First-principles data

β-Si3N4(10-10) with 4.5 NH2 and 4.5 NH per nm², band of the umbrella of CH3 bonded to Si (3 modes per cell) at the reacting site after the step N-H* + SiMe3(NMe2) → N-SiMe3* + HNMe2, 1.3 nm² cell
functional: HSE06-D3(BJ)
remark: such values missed their lab check in r2SCAN+rVV10; the product may have lower forms
ω_harm (intensity-weighted mean): 1274 1/cm

SiH₃(NiPr₂) adsorbate on a clean In₀.₅Ga₀.₅As(110) substrate, adsorbed without dissociation, 0.69/nm²
functional: r2SCAN+rVV10
remark: the alloy is an ordered stand-in
closest bonding distance of adsorbate H to surface In: 2.14 Å
largest Δd(Si-H) on adsorption: 0.059 Å
largest Δd(Si-N) on adsorption: -0.015 Å

Ge, Si_Ge–Liᵢ pair, at the measured lattice, charge +1, C2v symmetry, local vibrational mode: the highest of 6, shared by the defect's Si and Li
functional: r2SCAN
mode kinetic energy fraction on the defect Si: 0.46
mode kinetic energy fraction on the defect Li: 0.39
fraction of the mode's kinetic energy on a Ge atom 2.45 Å from the defect's Si atom (larger fraction of 2 such atoms): 0.03
lesser of the fractional contributions to the mode kinetic energy from the 2 Ge neighbours 2.45 Å away from the Si of the defect: 0.03
mode KE fraction on one Ge (2.41 Å from defect Si): 0.03
angle between ⟨100⟩ and the displacement of the defect Si atom: 5 °

Si dangling bond (backed by three C) with added SH near the interface of SiO2 on the polar faces of 4H-SiC (model 3), 0.7 Å from the SiO₂/4H-SiC(0001) Si-face interface (interface 1), on the 4H-SiC side
functional: TASK
remark: one site in one model; shallow levels aren't counted; a lower structure may be missing; its depth differs with its charge
thermodynamically stable charge state over the entire 4H-SiC band gap: 0.00 e